When a (100) slab of D022 TiAl3 (5.8 Å slab) is calculated with PBE, the work function φ is 4.3 eV.